Zr2V2C3 [C2/m] | DFT-r2SCAN | reflectivity for light of wavelength 450 nm: 45 % | reflectivity for light of wavelength 550 nm: 50 % | reflectivity for light of wavelength 633 nm: 49 % | reflectivity for light of wavelength 650 nm: 49 %
Pt5Se4 [P21/c] | DFT-r2SCAN | reflectivity for light of wavelength 450 nm: 46 % | reflectivity for light of wavelength 550 nm: 54 % | reflectivity for light of wavelength 633 nm: 56 % | reflectivity for light of wavelength 650 nm: 57 %
TaMn$_3$Rh$_4$ [P4/mmm, No. 123] | DFT-r2SCAN | reflectivity for light of wavelength 450 nm: 50 % | reflectivity for light of wavelength 550 nm: 55 % | reflectivity for light of wavelength 633 nm: 59 % | reflectivity for light of wavelength 650 nm: 59 %
SrMg$_2$PtGa [I4mm, No. 107] | DFT-r2SCAN | reflectivity for light of wavelength 450 nm: 52 % | reflectivity for light of wavelength 550 nm: 65 % | reflectivity for light of wavelength 633 nm: 72 % | reflectivity for light of wavelength 650 nm: 72 %